Simulation summary

crystal  system  functional  remark  log10 of the Cu(111)/SiO2 uptake rate ratio at 150 °C  log10 of the Cu(111)/SiO2 uptake rate ratio at 250 °C
bare Cu(111) surface relative to amorphous SiO2 with 4.1 OH nm⁻²  initial uptake of isopropoxodimethylaluminium after the inhibitor acetylacetone (enol) (100 Pa; a layer with a one-molecule gap in each cell wherever it stays), precursor partial pressure 10 Pa  transition-state theory on optB88-vdW//r²SCAN+rVV10 (no better than guessing on published processes)  r2SCAN+rVV10 missed its lab check on sticking probabilities; first steps on ideal surfaces, not a film's selectivity; one patch of a glass that a learned potential made; the reference surface relaxed to a lower form; the slab has a lower form; this approach missed its lab check on selectivity; uptake on Cu(111) is rough; uptake on SiO2 may be too high  -0.1  -0.6